| formula | space group | case | theory | remark | result |
|---|---|---|---|---|---|
| VSnPtS6 | Cm | neutral V interstitial, 27-atom cell, from the pure elements | r2SCAN+D3(BJ) | doubtful: it includes the strain energy of another functional's geometry | E_f -3.04 eV |
| Ru₄RhNi | P3m1, no. 156 | - | PET-OMat-S (machine-learned potential) | - | elastic stiffness constant C44 111.1 GPa; Poisson's ratio (Voigt–Reuss–Hill average) 0.284; speed of sound (longitudinal, polycrystalline) 6.197 km s⁻¹; polycrystalline transverse sound velocity 3.403 km s⁻¹; Debye temperature (elastic) 475.3 K |
| ordered ZnSe₀.₇₅Te₀.₂₅ | Amm2, no. 38 | Te_Se (q = 0) (site 1 of 2), 32-atom cell, from the pure elements | r2SCAN+D3(BJ) | - | E_f 0.66 eV |
| Sr2AgBi | Fm-3m | neutral H interstitial, 32-atom cell, from the pure elements | GAM | - | E_f 0.72 eV |
| K₂NaCoN₆O₁₂ | Fm-3, no. 202 | Hᵢ (q = 0), 44-atom cell, from the pure elements | r2SCAN+rVV10 | - | E_f 0.67 eV |
| AuCu₂In₄ | - | (100)-oriented film, about 11 Å thick (on the ordered crystal's own axes), with Sn for the outermost In | LDA | - | electronic density of states near the Fermi level (within about 0.2 eV) 0.425 states/eV per atom |
| Sc₆PtCu₅ | Cmmm, no. 65 | (010) surface plane, 13.6 Å film | PBEsol | - | specific surface energy 1.46 J m-2 |
| TiW₃ | Fm-3m, no. 225 | (110) surface plane, 6.7 Å film | r2SCAN | - | specific surface energy 3.13 J m-2 |
| Ni₂Co₈Pt | C2/m, no. 12 | - | HSE06 | - | calculated VBM–CBM gap 0.00 eV |
| MgMn₅Se₆ | P-62m, no. 189 | - | r2SCAN | - | lattice parameter a 7.769 angstrom; c-axis lattice parameter 5.599 angstrom; density ρ 4.384 g/cm^3; avg. NN distance rNN 2.589 angstrom; average distance from Mn to its 5 nearest neighbors 2.673 angstrom |
| ScPd2AgGa2 | P-3m1 | neutral Pd vacancy, 36-atom cell, from the pure elements | r2SCAN | - | E_f 1.73 eV |
| Sr₂CoReO₆ | P2₁/c, no. 14 | (010) surface plane, 11.0 Å film | BEEF-vdW | not the ground state; doubtful: it includes the strain energy of another functional's geometry | specific surface energy 1.06 J m-2 |
| TaNi₂Al₃ | P4/mmm, no. 123 | Alᵢ (q = 0), 24-atom cell, from the pure elements | PBEsol | doubtful: a label or description may not fit the structure that was computed | E_f 5.41 eV |
| V₃Al₂C | P4₁32, no. 213 | B_C, 25% B | vdW-DF | - | electronic density of states near the Fermi level (within about 0.4 eV) 0.536 states/eV per atom |
| Ti5GeSb2 | I4/mcm | (101) surface, 6.9 Å film | PBEsol | - | electronic density of states near the Fermi level (within about 0.2 eV) 1.297 states/eV per atom |
| YHBrI | - | neutral Br vacancy in a sheet, 36-atom cell | r2SCAN+rVV10 | doubtful | CBM depth below vacuum 3.24 eV |
| Ba₂LaNbO₆ | C2/m, no. 12 | - | BLYP | - | calculated VBM–CBM gap 3.15 eV |
| Fr₂Zn₂Te₃ | C2/m, no. 12 | (010) surface plane, 11.2 Å film | r2SCAN+D3(BJ) | doubtful: the cell's symmetry or starting geometry may have kept it from a lower structure | IP 4.13 eV |
| TiNi2Cu | Pmmn | (100) surface, 4.2 Å film | optPBE-vdW | - | work function Φ 4.66 eV |
| SnGe₅SeTe₅ | Pm, no. 6 | Bi_Sn, 1 in 4 | SevenNet-l3i5 (machine-learned potential) | - | ΔE_sub 0.25 eV |
| Pt₂Cu₅ | C2/c, no. 15 | (001) surface plane, 17.0 Å film | PBEsol | - | work function Φ 4.81 eV |
| ordered MgS₀.₂₅Te₀.₇₅ | Pmm2, no. 25 | P_S, 1 in 4 | DD-RSH-CAM | - | calculated occupied-unoccupied gap 1.603 eV; total magnetic moment per cell 1 μB; largest local magnetic moment (spin contribution) 0.329 μB |
| L12 CrPt₃ | Pm-3m, no. 221 | (311) surface plane, 7.0 Å film | vdW-DF-cx | - | calculated VBM–CBM gap 0.00 eV |
| ScFe4As2 | P42/mnm | (100) surface, 6.9 Å film | PBEsol+DMFT | - | largest local d moment surviving at long times in the paramagnet 2.226 μB; largest instantaneous d-electron local moment 2.563 μB |